- Zn6ZrSc5 [Cmmm, #65]: r²SCAN average QTAIM atomic volume of Sc 12.2 Å^3, average QTAIM atomic volume of Zr 17.9 Å^3, average QTAIM atomic volume of Zn 23.7 Å^3
- Pu2NaK3O9 [P-3m1, #164]: r²SCAN cell volume per atom 15.3 Å³ per atom